According to r2SCAN+rVV10, the TiCl$_4$ adsorption complex on clean Mo(110) (molecular adsorption, coverage 0.89 nm⁻²) (remark: partly dissociated, with a bond stretched by over 18%; at best metastable, as a reacted form is lower in r2SCAN+rVV10) has a shortest bond from adsorbate Cl to surface Mo of 2.53 Å, a shortest bond from adsorbate Ti to surface Mo of 2.56 Å and a largest adsorption-induced change in Ti-Cl bond length of 0.430 Å.